Computed values

[r2SCAN ΔSCF] melt-quenched amorphous InGaZnO4 (quench rate 3 K/ps), O atom (of those within 4 Å) whose 1s level changes most at an O vacancy holding one H (charge +1) (remark: not checked against measurements; a learned potential made the glass; some sites include a lasting rearrangement of the glass): 1σ width of the O 1s core-level shift (CLS) distribution for 24 sites = 0.45 eV
[HSE06 ΔSCF on r2SCAN geometries] a-In–Ga–Zn–O with cation ratio In:Ga:Zn = 1:3:2, O atom (of those within 4 Å) whose 1s level changes most at an O vacancy holding one H (charge +1) (remark: not checked against measurements; a learned potential made the glass; some sites include a lasting rearrangement of the glass): 1σ width of the O 1s core-level shift (CLS) distribution for 24 sites = 0.52 eV
[LAK ΔSCF on r2SCAN geometries] a-In–Ga–Zn–O with cation ratio In:Ga:Zn = 2:1:3, hydroxyl's O at interstitial H (charge +1) (remark: a learned potential made the glass; some sites include a lasting rearrangement of the glass): 1σ width of the O 1s core-level shift (CLS) distribution for 29 sites = 0.39 eV
[r2SCAN ΔSCF] a-In–Ga–Zn–O with cation ratio In:Ga:Zn = 4:1:1, hydroxyl's O at interstitial H (charge +1) (remark: a learned potential made the glass; some sites aren't minima in HSE06; some sites include a lasting rearrangement of the glass): 1σ width of the O 1s core-level shift (CLS) distribution for 30 sites = 0.41 eV
[HSE06 ΔSCF on r2SCAN geometries] amorphous In-Ga-O with In:Ga = 1:1, O atom (of those within 4 Å) whose 1s level changes most at an O vacancy holding one H (charge -1; with two electrons trapped on metals) (remark: not checked against measurements; a learned potential made the glass; some sites may ionize in a larger cell; some sites aren't minima in HSE06; some sites include a lasting rearrangement of the glass; most sites are probably less stable than at charge +1): 1σ width of the O 1s core-level shift (CLS) distribution for 33 sites = 0.60 eV
[HSE06 ΔSCF on r2SCAN geometries] amorphous In-Ga-Zn oxide (In:Ga:Zn = 5:1:6), hydroxyl's O at interstitial H (charge +1) (remark: a learned potential made the glass; some sites aren't minima in HSE06; some sites include a lasting rearrangement of the glass): 1σ width of the O 1s core-level shift (CLS) distribution for 30 sites = 0.40 eV
[r2SCAN ΔSCF] glassy Ga2O3, O atom (of those within 4 Å) whose 1s level changes most at interstitial H (charge -1) (remark: not checked against measurements; a learned potential made the glass; some sites aren't minima in HSE06; some sites include a lasting rearrangement of the glass; most sites probably have a lower form): 1σ width of the O 1s core-level shift (CLS) distribution for 33 sites = 0.47 eV
[LAK ΔSCF on r2SCAN geometries] a-In–Ga–Zn–O with cation ratio In:Ga:Zn = 3:1:2, O atom (of those within 4 Å) whose 1s level changes most at interstitial H (charge -1) (remark: not checked against measurements; a learned potential made the glass; some sites aren't minima in HSE06; some sites include a lasting rearrangement of the glass; most sites probably have a lower form): 1σ width of the O 1s core-level shift (CLS) distribution for 28 sites = 0.34 eV